Within DFT-PBEsol, PbGeSSe in R3m is found to have a volume per atom of 23.5 Å^3/atom.
Within vdW-DF-cx, germanium oxide (GeO₂) in Cc is found to have an electron effective mass of 0.49 m_0.